## CsRbAs2F8 (space group C2)
PBEsol results
Cs–neighbour distance averaged over the 10 closest atoms: 3.215 angstrom
Rb–neighbour distance averaged over the 10 closest atoms: 3.117 angstrom